Computed values

Crystal, Space group, Case, Functional, Work function φ [eV]
PbGaO2, R-3m, (01-18) surface, r²SCAN, 3.49
Zr4NbN4, #87, (0 0 1) slab, r²SCAN, 2.87
LiIr4Al3, #139, (1 1 2) slab, r²SCAN, 4.34
Ti4Ge3Si, #11, (0 1 4) slab, r²SCAN, 4.37
Sc3Bi2Se, Fddd, (010) surface, r²SCAN+rVV10, 3.72
ε-Fe3Ge, -, (10-10) slab, r²SCAN, 4.65
Th3TlC, #221, (1 1 1) slab, r²SCAN+rVV10, 3.63
TaMo4Si3, #140, (4 1 1) slab, r²SCAN, 4.30
Nb3V, #225, (3 3 1) slab, r²SCAN, 4.06
Sc3Cu4Ge4, #71, (0 1 5) slab, r²SCAN, 4.39
A15 Nb3Pt, -, (2 2 1) slab, r²SCAN, 3.95
Y2Al3Si, #166, (02-21) slab, r²SCAN, 3.69
Mg3Rh3Ga, #65, (1 1 0) slab, r²SCAN, 3.50
ScMoN2, #194, (10-15) slab, r²SCAN, 3.22
Pt2Bi3Sb, P21, (100) surface, r²SCAN, 4.26
Ti6PtSb, #200, (1 1 0) slab, r²SCAN, 3.32
Mg3Au6In, #11, (0 0 1) slab, PBEsol, 4.35
YFeSi2, #63, (0 6 1) slab, r²SCAN, 3.95
Tc4Al3, I4/mmm, (001) surface, r²SCAN, 2.78
Fe3B2, #127, (3 0 1) slab, r²SCAN, 4.78
Y3GeN2, #194, (21-30) slab, r²SCAN+rVV10, 2.63
LiIrGa2, #225, (1 1 1) slab, r²SCAN, 3.56
ThIr3, #166, (0001) slab, r²SCAN, 3.12
Nb2NiTe4, #164, "(0001) slab, no spin", r²SCAN+rVV10, 5.09